First-principles data

Formula	Symmetry	Method	Result
Fe4MnNi2	R-3m	AM05	DOS within ~0.2 eV of E_F 1.557 states/eV per atom; spin polarization ratio near the Fermi energy -29.36 %; maximum spin magnetic moment on a single atom 2.557 μ_B
CdHgSSe	R3m, No. 160	PBEsol	unit-cell edge length a 4.235 angstrom; lattice parameter c 20.71 angstrom; density 6.566 g/cm3; average nearest-neighbor distance ⟨d_NN⟩ 2.560 angstrom; shortest S–X distance (X in the first shell) 2.526 angstrom; longest S bond length in the first coordination shell 2.569 angstrom